DFT results

crystal & symmetry & system & method & remark & result \\
\hline
Mg2ZnAl & Amm2 & - & DFT-r2SCAN & - & imaginary dielectric function ε$_{2}$ (interband only) at 3 eV 8.1; imaginary dielectric function ε$_{2}$ (interband only) at 5 eV 1.5 \\
Pd$_{3}$AgAu$_{12}$ & P4/mmm & - & DFT-r2SCAN & - & ω$_{p}$ 6.90 eV; square root of the mean-square Fermi velocity 9.75 ×10⁵ m/s; ρ$_{0λ}$ product 10.7 ×10⁻¹⁶ Ω m²; lowest plasma frequency ω$_{p}$ 6.81 eV; largest intraband plasma frequency 7.07 eV; ρλ along the most favorable axis 10.1 ×10⁻¹⁶ Ω m² \\
LaMn$_{2}$Pt$_{3}$ & P6/mmm & - & r2SCAN with spin–orbit coupling & - & magnetic anisotropy constant K 3.94 MJ/m³; anisotropy energy E$_{ani}$ 1.4 meV per magnetic atom; μ₀H_K 11 T; hardness parameter κ 2.53; theoretical limit of the magnetic energy product (BH)_max 154 kJ/m³; magnetization due to electron spin 0.88 T \\
YZr$_{2}$Ni$_{9}$ & P4/mmm & - & DFT-r2SCAN & - & N_4d(E$_{F}$) of Y in states/(eV·Y atom) 0.072; N_4d(E$_{F}$) of Zr in states/(eV·Zr atom) 0.093; N_3d(E$_{F}$) of Ni in states/(eV·Ni atom) 0.26 \\
Cu$_{2}$Mn$_{3}$TiS$_{8}$ & R$\bar{3}$m & - & DFT-r2SCAN & - & ω$_{p}$ 1.77 eV; square root of the mean-square Fermi velocity 2.26 ×10⁵ m/s; ρ$_{0λ}$ product 39.3 ×10⁻¹⁶ Ω m²; lowest plasma frequency ω$_{p}$ 1.66 eV; largest intraband plasma frequency 1.97 eV; ρλ along the most favorable axis 30.9 ×10⁻¹⁶ Ω m² \\
Pd$_{2}$TiAl & P4/mmm & - & DFT-r2SCAN & - & N_4d(E$_{F}$) of Pd in states/(eV·Pd atom) 0.25; N_3d(E$_{F}$) of Ti in states/(eV·Ti atom) 0.97; N_3p(E$_{F}$) of Al in states/(eV·Al atom) 0.26 \\
NiRuAl2 & P4/mmm & - & DFT-r2SCAN & - & K$_{0}$ 194 GPa \\
Y$_{2}$RuSi$_{2}$ & C2/m & - & DFT-r2SCAN & - & electric field gradient (EFG) V$_{zz}$ at ruthenium nuclei -4.26 ×10²¹ V/m²; EFG asymmetry (Ru) 0.93; magnitude of C$_{Q}$(Ru) 47.4 MHz; position of the highest-frequency peak in the ruthenium NQR spectrum 12.7 MHz \\
BaAc2ZnO5 & I4/mcm & - & r2SCAN shifted to the HSE06 gap & - & direct absorption edge (α = 1 μm⁻¹) 5.04 eV; calculated excess of the optical onset over the energy gap 0.09 eV; direct absorption edge (α = 10 μm⁻¹) 5.74 eV; α$_{dir}$(589 nm) 0.00 per μm; limiting efficiency of a 0.5-micrometre-thick solar cell based on the direct absorption spectrum 0.0 % \\
C$_{16}$H$_{48}$Si$_{8}$ & P$\bar{1}$ & - & r2SCAN+rVV10 & - & heat of formation -0.19 eV atom⁻¹ \\
HfTiZn4 & F-43m & - & DFT-r2SCAN & - & unsigned on-site spin magnetic moment (Hf, w/ SOC) 0.44 μB; unsigned on-site spin magnetic moment (Ti, w/ SOC) 1.41 μB; net μ$_{spin}$ (SOC) 2.60 μB per formula unit \\
ordered Li$_{2}$Sr$_{0.5}$Ca$_{0.5}$SiO$_{4}$ & Pbcm & - & DFT-HSE06 & - & calculated bandgap 6.74 eV \\
C15 LuRh$_{2}$ & Fd$\bar{3}$m & - & DFT-r2SCAN & - & imaginary dielectric function ε$_{2}$ (interband only) at 0.5 eV 85; imaginary dielectric function ε$_{2}$ (interband only) at 0.75 eV 73; imaginary dielectric function ε$_{2}$ (interband only) at 1 eV 62; imaginary dielectric function ε$_{2}$ (interband only) at 1.25 eV 47; imaginary dielectric function ε$_{2}$ (interband only) at 1.5 eV 46; imaginary dielectric function ε$_{2}$ (interband only) at 2 eV 24 \\
FeCoIr$_{2}$ & I$\bar{4}$m2 & - & DFT-r2SCAN & - & magnetic moment per atom 1.19 μ_B/atom \\
Ti$_{4}$TaZn$_{5}$ & P4/mmm & - & DFT-r2SCAN & - & heat of formation -0.22 eV atom⁻¹ \\
Rb$_{2}$PuO$_{3}$ & C2/m & - & r2SCAN shifted to the HSE06 gap & - & index of refraction at 589 nm for light polarized perpendicular to the ab-plane 1.82; refractive index n along [100] at λ = 589 nm 2.06; refractive index n along [010] at λ = 589 nm 2.08 \\
La$_{4}$FeSb$_{2}$Se$_{10}$ & Pbcm & - & r2SCAN+rVV10 & - & electron effective mass for density of states calculations 2.7 m_e; conduction band effective density of states N$_{c}$ at 300 K 1.1e+20 cm⁻³; energy separation to the next conduction band of the same spin 0.08 eV; m$_{h}$* 2.5 m_e; effective hole mass for density of states calculations 3.3 m_e; valence-band effective DOS at 300 K 1.5e+20 cm⁻³ \\
HfCu$_{7}$Al$_{5}$ & Imm2 & - & DFT-r2SCAN & - & Hf 5d electron count per atom (filled states) 3.3; normalized first moment of the occupied Hf 5d projected density of states about E$_{F}$ -2.32 eV; Cu 3d electron count per atom (filled states) 9.7; normalized first moment of the occupied Cu 3d projected density of states about E$_{F}$ -3.62 eV; Al 3p electron count per atom (filled states) 2.5; normalized first moment of the occupied Al 3p projected density of states about E$_{F}$ -3.96 eV \\
NbPd$_{2}$Au$_{6}$ & C2/m & - & DFT-r2SCAN & - & N(E$_{F}$) with SOC 0.61 per eV per atom \\
In$_{7}$Cr$_{9}$S$_{24}$ & Cm & - & DFT-r2SCAN & - & magnetic moment per atom 0.00 μ_B/atom \\
Ag$_{12}$SnTe$_{7}$ & R$\bar{3}$ & 119Sn Mössbauer spectrum & r2SCAN+rVV10 & - & isomer shift at Sn nuclei (CaSnO$_{3}$ or SnO$_{2}$ standard) 3.41 mm/s; ΔE$_{Q}$(Sn) 0.03 mm/s; electric field gradient (EFG) V$_{zz}$ at tin nuclei -0.37 ×10²¹ V/m²; EFG asymmetry (Sn) 0.00 \\
Cs$_{2}$Li$_{2}$SiTe$_{4}$ & P$\bar{1}$ & - & r2SCAN+rVV10 & - & electric field gradient (EFG) V$_{zz}$ at silicon nuclei -1.60 ×10²¹ V/m²; EFG asymmetry (Si) 0.58 \\
KPd$_{2}$S$_{3}$ & R$\bar{3}$m & - & DFT-r2SCAN & - & first-neighbor distance r(Pd–S) 2.34 Å; first-neighbor distance r(K–S) 3.27 Å \\
PtHBr & Ama2 & - & r2SCAN+rVV10 & - & heat of formation -0.15 eV atom⁻¹ \\
LiZr$_{2}$(PO$_{4}$)$_{3}$ & P2$_{1}$/c & - & DFT-r2SCAN & - & calculated bandgap 5.07 eV \\
CoO$_{2}$ & C2/m & - & r2SCAN with spin–orbit coupling & - & m$_{L}$(Co) with the spin axis along [1 0 −0.63] 0.069 μB; m$_{L}$(O) with the spin axis along [1 0 −0.63] 0.003 μB; m$_{L}$(Co) with the spin axis along [1 0 0.99] 0.010 μB; m$_{L}$(O) with the spin axis along [1 0 0.99] 0.001 μB \\
V$_{4}$Mn$_{2}$Zn$_{3}$C$_{3}$ & C2/c & - & DFT-r2SCAN & - & ω$_{p}$ 1.83 eV; square root of the mean-square Fermi velocity 1.68 ×10⁵ m/s; ρ$_{0λ}$ product 27.3 ×10⁻¹⁶ Ω m²; lowest plasma frequency ω$_{p}$ 1.59 eV; largest intraband plasma frequency 1.94 eV; ρλ along the most favorable axis 24.7 ×10⁻¹⁶ Ω m² \\
Y$_{4}$Co$_{2}$Zn$_{3}$ & P2/m & - & DFT-r2SCAN & metallic, and in good metals electrons carry most of the heat & K/μ 2.22; longitudinal sound velocity v$_{L}$ 4.16 km/s; shear-wave speed c$_{s}$ 2.21 km/s; average sound velocity 2.47 km/s; θ$_{Debye}$ 268 K; minimum lattice thermal conductivity 0.63 W m⁻¹ K⁻¹ \\
RuSnSr$_{4}$O$_{8}$ & P4/mmm, tetragonal & - & DFT-r2SCAN & - & shear modulus G 72.2 GPa; Young's modulus 183 GPa; Poisson's coefficient ν 0.27; ρ$_{calc}$ 5.80 g/cm³; bulk modulus under hydrostatic loading 133 GPa; elastic anisotropy index Aᵁ 0.21 \\
Ag$_{4}$Au$_{5}$Al & P4/mmm & - & DFT-r2SCAN & - & Ag 4d electron count per atom (filled states) 9.9; normalized first moment of the occupied Ag 4d projected density of states about E$_{F}$ -4.61 eV; Au 5d electron count per atom (filled states) 9.7; normalized first moment of the occupied Au 5d projected density of states about E$_{F}$ -4.73 eV; Al 3p electron count per atom (filled states) 2.5; normalized first moment of the occupied Al 3p projected density of states about E$_{F}$ -5.17 eV \\
SrNi & Cmcm & - & DFT-r2SCAN & - & ε′(633 nm) 1.0; imaginary part of the dielectric function at 633 nm 15 \\
Sc$_{3}$Ta$_{2}$WC$_{6}$ & C2/m & - & DFT-r2SCAN & metallic, and in good metals electrons carry most of the heat & K/μ 1.29; longitudinal sound velocity v$_{L}$ 7.54 km/s; shear-wave speed c$_{s}$ 4.66 km/s; average sound velocity 5.14 km/s; θ$_{Debye}$ 678 K; minimum lattice thermal conductivity 1.8 W m⁻¹ K⁻¹ \\